According to LDA, the (001) surface of Y2C (space group Fd-3m) (12.8 Å film) (remark: doubtful: it includes the strain energy of another functional's geometry) has a surface formation energy of 1.15 J m⁻².

According to HSE06, a (001)-oriented film of NiHfSc (thickness t ≈ 8 Å (ordered-cell indices)) has a work function φ of 2.96 eV.

At the N12 level, AuLaGe(112̄0) surface (space group P6̄m2, No. 187) (11.0-Å-thick slab) shows a D(E) averaged from about 0.2 eV below to about 0.2 eV above EF of 0.646 states/eV per atom.

According to GAM, Ni₃HfGe₂(101̄0) surface (space group P6₃/mmc, No. 194) (10.5-Å-thick slab) has a work function φ of 4.49 eV.

According to LDA, AlY₃Se₂(001) surface (space group Immm, No. 71) (6.3-Å-thick slab) has a surface formation energy of 1.34 J m⁻².

At the vdW-DF3-opt1 level, W₂VSi₆(110) surface (space group I4/mmm, No. 139) (9.0-Å-thick slab) shows a work function φ of 4.49 eV.

At the HSE06 level, Cu₄Ni₅Co(110) surface (space group P4/mmm, No. 123) (3.5-Å-thick slab) shows a calculated energy gap of 0.00 eV.

According to PBEsol, I substituting for Cl in Rb2NbCl6 (space group Fm-3m) (1 in 24) has a substitution energy of 1.02 eV.

According to HSE06, TlGe₃SbTe₅ (space group Cm, No. 8) has a calculated maximum gap around the Fermi energy of 0.700 eV and a calculated energy separation between the highest filled and lowest empty states of 0.700 eV.

According to rVV10, a neutral Ca interstitial in CaSnBr4 (space group C2/m) (36-atom cell, from the pure elements) has a formation enthalpy of -1.56 eV.

According to PBEsol, TiTaZnC (space group R3m) has a bulk modulus of 160 GPa.

According to PBEsol, dizirconium silicide (space group I4/mmm, No. 139) has a D(E) averaged from about 0.2 eV below to about 0.2 eV above EF of 0.551 states/eV per atom.